Ni$_{5}$B$_{3}$ (Fmmm, #69), Zn dopant on a Ni site (ZnNi) (4-fold site), 1 in 20
functional: PET-OMat-S (machine-learned potential)
energy of substitution: 1.18 eV

Ca$_{2}$CdAsSb (Cmc2$_{1}$, #36), Al dopant on a Cd site (AlCd), 1 in 6
functional: MACE-MPA-0 (machine-learned potential)
energy of substitution: 0.01 eV

Sc$_{6}$SeS$_{5}$ (C2/m, #12), O dopant on a S site (OS) (site 2 of 3), 1 in 20
functional: DFT-HSE06
remark: doubtful: the cell isn't fully relaxed
energy of substitution: -0.66 eV

LaZnC (C2/m, #12), Ni dopant on a Zn site (NiZn), 1 in 8
functional: optB88-vdW
remark: doubtful: it includes the strain energy of another functional's geometry
energy of substitution: 0.36 eV

InSb (indium antimonide) (P3m1, #156), Ge dopant on a Sb site (GeSb), 1 in 18
functional: DFT-HSE06
remark: doubtful
energy of substitution: 1.11 eV

Ti$_{6}$Al$_{7}$ (R$\bar{3}$m, #166), Zn dopant on an Al site (ZnAl) (6-fold site), 1 in 28
functional: DFT-PBEsol
energy of substitution: 0.04 eV

SrPdPt$_{2}$O$_{6}$ (Cmmm, #65), Ni dopant on a Pd site (NiPd), 1 in 4
functional: DFT-HSE06
remark: doubtful: it includes the strain energy of another functional's geometry
energy of substitution: -0.74 eV

CuFeSb (R$\bar{3}$m, #166), Li dopant on a Cu site (LiCu) (6-fold site), 1 in 8
functional: DFT-HSE06
remark: doubtful: it includes the strain energy of another functional's geometry
energy of substitution: -0.71 eV